compound; space group; theory; remark; energy of mixing from Pb2Sn2S3Te and Pb2Sn2Se3Te in the Amm2 structure [meV/atom]
ordered PbSnSe0.5STe0.5; Amm2; r2SCAN+rVV10; doubtful: the cell and its end members may not have kept one structure; 3.932
ordered PbSnSeS0.5Te0.5; Amm2; r2SCAN+rVV10; doubtful: the cell and its end members may not have kept one structure; 6.091